formula	space group	case	functional	remark	result
bare Ru(0001)	-	band of the antisymmetric Ru-B stretch of B bonded to three Ru (the lower in wavenumber of 2 such; one mode per cell) at the reacting site after the step BH3 → BH2* + H*, 1.0 nm² cell	rev-vdW-DF2	the product may have lower forms	mean length of the stretching bonds 2.102 Å
an intermediate of the gas-phase ligand exchange Ru(C2H5)Cp(CO)2 + Al(CH3)3 → Ru(C2H5)(CH3)(CO)2 + Al(CH3)2Cp	-	singlet, with both the old and the new bonds	PW6B95-D3(BJ)//ωB97X-D3(BJ)	not checked against measurements	enthalpy at 298 K relative to the separated reactants 43.2 kJ/mol
a regular Hf-O bond near the interface of amorphous HfO2 on monolayer MoS2	-	2.1 Å into the amorphous HfO2 from interface 1, total charge 0, reaction: Hf-O + HF → Hf-F + H-O	r2SCAN+rVV10	one path at one site in one model; the start was held apart, and is no minimum; not checked against measurements	energy of the initial state relative to the neutral site alone and HF in the gas 0.12 eV
H-terminated Si(100)-(2×1) (one H per dimer atom)	-	band of the bend of SiH bonded to three Si (12 modes per cell) at the reacting site before the step Si-H* + Ru(EtCp)(dmpd) → Si-Ru(EtCp)* + Hdmpd (dmpd = 2,4-dimethylpentadienyl), 1.2 nm² cell	GGA-PBEsol	-	harmonic wavenumber (intensity-weighted mean) 587 cm-1
Ir_Ni in FM Ni(111) (site depth 2.0 Å)	-	-	RPBE on rescaled rev-vdW-DF2 geometries	the same calculation in rev-vdW-DF2 missed its lab check on pure metals	substitution energy (Ir taken from solid Ir, Ni returned to ferromagnetic solid Ni) 0.10 eV; segregation energy (from the like site 4.0 Å deep, negative if this site is favored) 0.05 eV
SiOCN (amorphous, 11 at% H, model formula Si$_{40}$O$_{40}$N$_{18}$C$_{10}$H$_{14}$)	-	reaction Si-C + CH3OH → Si-OCH3 + H-C of one molecule with one Si-C bond, at one 1.88 Å bond picked as typical, with the attacked Si bonded to 2 O, 1 N and 1 C, and the leaving C to 2 H and 2 Si at angles of 106°, 106° and 129° to the bond, in the product	r2SCAN+rVV10	the glass is a bond-switching model	distance from the attacked Si to the leaving C 3.40 Å; distance from the attacked Si to the molecule's O 1.62 Å; distance from the molecule's O to the transferred H 2.10 Å; distance from the leaving C to the transferred H 1.08 Å
the product complex of the gas-phase protolysis Ni(CH2CHCH2)2 + PH3 → Ni(CH2CHCH2)(PH2) + CH3CHCH2	-	singlet	ωB97X-D3(BJ)	-	Ni-C distance (bond that the reaction breaks) 2.04 Å; Ni-C Mayer bond order (bond that the reaction breaks) 1.06; H-P distance (bond that the reaction breaks) 3.90 Å; H-P Mayer bond order (bond that the reaction breaks) 0.00; Ni-P distance (bond that the reaction forms) 2.21 Å; Ni-P Mayer bond order (bond that the reaction forms) 0.86
the intermediate in the aqueous cleavage of the In-O bond of In(OH)2(H2O)-OZn(OH)(H2O)2 (a cluster model of an oxide of In, Ga, Zn or Sn, such as IGZO or ITO) by H3PO4	-	3 further explicit waters, etchant at 1 mol/L, a path on which the metal first binds the new group; at this point: with the bond whole and a new group other than water on the metal	B3LYP-D4/C-PCM	-	In-O distance (bond to the leaving group) 2.184 Å
N occupying the oxygen site in amorphous 2:2:1 In-Ga-Zn oxide	-	mean over sites	r²SCAN	a learned potential made the glass; not checked against measurements, and a related check on crystals missed; a single hole may be bound too weakly	transition level above valence band (+1/0) 0.57 eV
pristine (10$\bar{1}$0) face of AlN	-	ordered monolayer of the carboxylic acid C12H22O2 (R-COOH → RCOO* + H*, R = undec-10-enyl, H* on a surface anion), 3.24 molecules per nm², 1 per cell	r2SCAN+rVV10 on rev-vdW-DF2 geometries	not checked against measurements	reaction energy per molecule (from the uncoated surface and the gas, negative if favourable) -5.60 eV
Al(111) (clean surface)	-	C atom (in CH3; bonded to 3 H, and to Al of the surface; one of 2 alike) of the adsorbed product of the step AlMe2* → AlMe* + Me* (earlier: AlMe3 monomer dissociates at its bond to Me), coverage 0.91 per nm²	RPBE ΔSCF on r2SCAN+rVV10 geometries	not checked against measurements; the product may have lower forms	core-level C 1s binding-energy shift (relative to C bonded to 3 H and Al in gaseous AlMe3, after adding the adsorbate-free surface's work function) -2.32 eV
MoSi$_2$	No. 139	oxygen interstitial migration, in the fastest direction, within the (001) plane, under 1 bar each of H2O and H2, as if the solution stayed dilute and no compound formed	r2SCAN + harmonic transition-state theory	not checked against measurements	log10 of the permeability in atoms/(m s) (100 °C) -38.3; log10 of the permeability in atoms/(m s) (400 °C) -11.9; log10 of the permeability in atoms/(m s) (800 °C) 0.5
polar orthorhombic (Pca21) ZrO2 with Ga on 6.25% of the cation sites and compensating vacancies on 1.56% of the O sites	-	(001) film at -3% biaxial strain, one quasi-random Zr30Ga2O63 cell, uniform polarization reversal with the polar and spacer layers swapping roles	GGA-PBEsol	not checked against measurements	switching barrier 39.7 meV per formula unit; energy of the reversed state relative to the start, with the dopants left in place 32.4 meV per formula unit; spontaneous polarization (half the charge switched along c) 53.2 μC/cm²
RuO$_2$/AlN/RuO$_2$ stack in short circuit ((0001)-oriented wurtzite film, O-terminated (101) electrodes)	-	8 cation planes thick, rutile RuO2 strained to fit the film, single domain, polarized from bottom to top, with one N vacancy in the outermost layer at the top interface, one per 50 Å², neutral cell, planes counted from the interface that the polarization points away from	r2SCAN+rVV10	not checked against measurements; an electrode reconstructed	density of states at the Fermi level in cation plane 7 0.0030 per eV per cation; density of states at the Fermi level in cation plane 8 0.016 per eV per cation
β-Ga$_2$O$_3$	-	S$_{\mathrm{O}}$-Zn$_{\mathrm{Ga}}$ pair, charge 0, spin 1/2, on the Ga site with 4 O at a mean 1.84 Å and the O site with 3 Ga at a mean 1.91 Å, about Cs symmetry, nucleus: O with 3 Ga at 1.84 to 1.95 Å, 2.89 Å from the atom with the most spin, mean of 2 alike	HSE	this charge is never the stable one	net p spin on the atom (in its PAW sphere) 0.035 electrons
alpha-Al2O3	R-3c	Re on Al's site, charge -1, spin 1/2, about C1 symmetry, nucleus: O with 3 Al at 1.81 to 2.01 Å and 1 Re at 2.08 Å, 2.08 Å from the atom with the most spin	HSE	-	isotropic ¹⁷O hyperfine coupling a -6.66 MHz; axial ¹⁷O hyperfine coupling b (A∥ = a + 2b) -6.33 MHz; quadrupole coupling eQVzz/h of ¹⁷O 2.16 MHz; field-gradient asymmetry η 0.75; net spin on the atom (in its Voronoi cell) 0.048 electrons; net s spin on the atom (in its PAW sphere) 0.001 electrons
one Al atom adsorbed on (2×1)-O/W(110) with 1/2 ML O at 3-fold hollow sites	-	including any reaction with the surface	r2SCAN+rVV10	this method missed its lab check; it reacts with the surface, and a lower structure may well be missing	binding energy against the free atom (positive if bound) 3.35 eV
wurtzite ZnO, clean (10$\bar{1}$0) surface	-	ordered monolayer of the phosphonic acid C11H26NO3P (R-PO(OH)2 → RPO3H* + H*, R = 11-aminoundecyl, H* on a surface anion), 2.98 molecules per nm², 1 per cell	rev-vdW-DF2	this kind of calculation missed its lab check	monolayer thickness (from the uncoated surface's top atom to the molecules', not counting H) 11.6 Å
hydroxylated monoclinic HfO2(001), with 7.6 bridging OH per nm²	-	band of the antisymmetric Hf-O stretch of O bonded to three Hf (the 3rd highest in wavenumber of 3 such; one mode per cell) at the reacting site before the step O-H* + (O)2HfCl2* → (O)3HfCl* + HCl (earlier: HfCl4 binds at O-H and loses Cl as HCl, then the grafted group loses Cl as HCl to another O-H; one surface proton had also moved), 1.1 nm² cell	rev-vdW-DF2	-	mean length of the stretching bonds 2.006 Å
dissociation of adsorbed MoO(C$_6$H$_6$) into adsorbed Mo(C$_6$H$_6$) and O on O-precovered Mo(110) (10.7 O atoms per nm²)	-	1.12 nm² cell	harmonic transition-state theory on r2SCAN+rVV10//rev-vdW-DF2	the same calculation in rev-vdW-DF2 missed its lab check on clean surfaces' barriers; the layer rearranges into a higher form than its reference, and a lower one may exist; the layer has a lower arrangement that the search missed; the barrier may be far too high, as the path may not begin at the reactant's lowest pose; may be too fast, as any rise to the separated fragments isn't counted	log10 of the forward rate constant in s⁻¹ (200 °C) -6.4; log10 of the forward rate constant in s⁻¹ (300 °C) -2.9; log10 of the forward rate constant in s⁻¹ (400 °C) -0.5
Al$_3$Sc	No. 221	L12 structure, in uniaxial strain normal to (110), lateral lattice held	r²SCAN	past the first instability in r2SCAN	in-plane normal stress (along [001], at the highest stress, positive in tension) 10.6 GPa; in-plane normal stress (perpendicular to [001] in the plane, at the highest stress, positive in tension) 7.47 GPa; shortest Al-Al distance (among the unstrained crystal's neighbours, at the highest stress) 2.89 Å; longest Al-Al distance (among the unstrained crystal's neighbours, at the highest stress) 3.93 Å; shortest Al-Sc distance (among the unstrained crystal's neighbours, at the highest stress) 2.89 Å; longest Al-Sc distance (among the unstrained crystal's neighbours, at the highest stress) 3.93 Å
intermediate of the gas-phase ligand exchange Hf(N(CH3)2)4 + AlH(CH3)2 → HfH(N(CH3)2)3 + Al(N(CH3)2)(CH3)2	-	singlet, with both the old and the new bonds	ωB97X-D3(BJ)	-	Al-N distance (bond that the reaction forms) 1.94 Å; Al-N Mayer bond order (bond that the reaction forms) 0.57
tetragonal GeO$_2$	-	Al$_{\mathrm{Ge}}$-Ga$_{\mathrm{Ge}}$ pair, charge 0, spin 1, about Cs symmetry, nucleus: O with 1 Ge at 1.95 Å, 1 Al at 2.00 Å and 1 Ga at 2.06 Å, with the most spin	r2SCAN on HSE06 geometries	in a test radical the isotropic part was over 25% off the all-electron value	isotropic ¹⁷O hyperfine coupling a -45.4 MHz; axial ¹⁷O hyperfine coupling b (A∥ = a + 2b) -55.5 MHz
missing O atom with 2 H atoms added, near the boundary of amorphous HfO$_2$ on amorphous SiO$_2$	-	1.5 Å into the amorphous SiO2 from interface 1	HSE	one site in one model; a metastable level; includes a wider rearrangement of the stack; this method missed its lab check	transition level above valence band of amorphous HfO2 (+1/0) 2.18 eV
Si(OCH$_2$)(OCH$_3$)$_3$ + OH abstraction channel of the gas-phase O + Si(OCH$_3$)$_4$ reaction	-	-	PBE0-D3(BJ)//ωB97X-D3(BJ)	the same calculation in ωB97M-V missed its lab check on activation energies	activation enthalpy at 298 K (from separated reactants, triplet path) -16.4 kJ/mol
InP	-	Ga$_{\mathrm{P}}$ defect, charge 0, spin 1, about C3v symmetry, nucleus: In with 4 P at 2.56 Å, 6.46 Å from the atom with the most spin, mean of 6 alike	HSE	the ground state is unsure; the isotropic part lacks core polarization	isotropic ¹¹⁵In hyperfine coupling a 19.4 MHz; axial ¹¹⁵In hyperfine coupling b (A∥ = a + 2b) 3.75 MHz
gas-phase ion-pair formation e⁻ + CrO2Et2 → CrO2Et⁻ (rearranged) + C2H5⁺ + e⁻	-	-	CCSD(T)//ωB97X-D3(BJ)	not checked against measurements; some of this molecule's thresholds have a large triples correction	thermochemical threshold energy at 0 K 8.09 eV
Mg$_3$CdTe$_4$	No. 215	Nb$_{\mathrm{Mg}}$ defect, an ordered alloy, with the pure elements as reservoirs	HSE	a hybrid suits this metal reservoir poorly; not checked against measurements	formation energy with Fermi level in mid gap 2.71 eV; most stable charge with Fermi level in mid gap 1 e; formation energy with Fermi level at valence band top (charge +2) 1.08 eV; formation energy with Fermi level at valence band top (charge +1) 1.33 eV; formation energy with Fermi level at valence band top (charge 0) 3.21 eV
normal Si-Si bond with an extra N atom near the interface of SiO$_2$ on the (001) face of Si$_{0.5}$Ge$_{0.5}$ strained to Si	-	1.6 Å into the Si0.5Ge0.5 from interface 1	HSE	one site in one model; the defect moves or rebonds away from this site; its rebonding leaves an atom further out short of a bond; this method missed its lab check	transition level above valence band of Si0.5Ge0.5 (+1/-1) 0.47 eV
bare (10$\bar{1}$0) facet of GaN	-	band of the antisymmetric Ga-N stretch of N bonded to three Ga and Hf (the 2nd highest in wavenumber of 3 such; 2 modes per cell) at the reacting site after the step Hf(NMe2)4 → Hf(NMe2)3* + NMe2*, 1.0 nm² cell	r2SCAN+rVV10	the product may have lower forms	mean length of the stretching bonds 1.984 Å; Cartesian force constant between the bond's two atoms (along the bond) 6.4 eV/Å²
oxygen vacancy with incorporated hydrogen near the interface between amorphous La$_2$O$_3$ and the amorphous SiO$_2$ beneath it	-	0.3 Å into the amorphous SiO2 from interface 1	HISS	one site in one model; a metastable level in HSE06; the same calculation in HSE06 missed its lab check	transition level above valence band of amorphous La2O3 (+1/0) 4.98 eV
wet-etch step in which water, helped by H$_3$PO$_4$, breaks the Si-Si bond of SiF$_2$-Si on an edge of a ten-atom silicon cluster terminated by H (cluster model of the (100) Si face)	-	3 further explicit waters, etchant at 1 mol/L, an alternative to the lowest path found, associative path	PBE0-D3(BJ)/SMD//B3LYP-D4	this method missed its lab check	Gibbs energy barrier at 25 °C (largest rise from the reactants or any minimum reached first) 80.6 kJ/mol